1. CrGe2O6 (Amm2): r2SCAN+U calculated E_gap 0.3 eV
2. Sr3MnNb2O9 (P321), gap: HSE06, wavelength: 589, thickness: 500: an independent-particle absorption spectrum (r2SCAN+U, shifted to HSE06's gap) calculated offset of the absorption edge above Eg 0.35 eV, refractive index n (λ = 589 nm) 2.17, birefringence (λ = 589 nm) 0.032
3. CaLaMnH6 (F-43m): DFT (PBE) mean atomic volume 10 Å³/atom
4. H2SiO (I-4): r2SCAN+D4 calculated smallest direct gap 6.11 eV
5. Na2RhAs (Cmcm), without spin polarization: DFT (r2SCAN) E_f -0.3 eV atom⁻¹
6. Mn2PdO4 (Imma): DFT (r2SCAN) E_f -1.5 eV atom⁻¹
7. Zr3O4Te2 (P4/nmm): hybrid DFT (HSE06) calculated smallest direct gap 1.49 eV
8. Cu(OH)F (Pna21): DFT (r2SCAN) E_f -1.3 eV atom⁻¹
9. KTaF6 (Fm-3m): hybrid DFT (HSE06) magnetization M 0.0 μB/atom
10. Rb2LiCoBr6 (P-3m1): r2SCAN+rVV10 magnetization M 0.0 μB/atom
11. FeI2 (Pnnm): r2SCAN+U maximum altermagnetic splitting ΔE_max 0.29 eV, mean altermagnetic spin-splitting energy ⟨ΔE⟩ 0.057 eV, E(lowest non-altermagnetic order) − E(lowest altermagnetic order) 5.6 meV per magnetic atom
12. CaMn2O4 (Pbcm): r2SCAN+U+rVV10 magnetization M 0.0 μB/atom